Computed values

Crystal; Symmetry; Theory; λ_dip (reflectance) [nm]; Reflectivity at the dip [%]
tetragonal ScHf4Zr4; I4/mmm, #139; r²SCAN; 410; 46